Crystal; Symmetry; Method; Remark; Result
Al3CuO6; P-1; r2SCAN; -; "modulus of rigidity (G) 145 GPa; Young's modulus 363 GPa"
N15Ti16; P4/mmm; r2SCAN; -; net magnetic moment μ 0.00 Bohr magnetons per atom
Cu2MgO4; I41/amd; r2SCAN+U; -; "modulus of rigidity (G) 28 GPa; Young's modulus 77 GPa"
GeOs5Ti4; R-3m; r2SCAN; -; "mass per unit volume 13.98 g/cm^3; energy relative to competing phases -7 meV atom⁻¹; cohesive energy per atom 6.99 eV/atom; D(EF) 0.02 per eV per atom"
Ba8Sb2Se5; I4/mmm; HSE06+D3; -; formation energy from the elements -1.86 eV/atom
Ni3O20Ta7; P2/c; r2SCAN; the magnetic order is undecided; net magnetic moment μ 0.03 Bohr magnetons per atom
Al7Ca2Gd4NO23Si3; C2; r2SCAN; -; "mass per unit volume 5.20 g/cm^3; energy relative to competing phases 33 meV atom⁻¹; cohesive energy per atom 6.56 eV/atom"
F2In2Mg6O18Sb2Zn5; I-4; r2SCAN; -; Young's modulus 170 GPa